Computed values

Task: estimate the r²SCAN result for NaLi2Rh3O6 (C2/m).
Answer: NaRhO2–LiRhO2 mixing energy (R-3m endmembers as reference) 14.74 meV atom⁻¹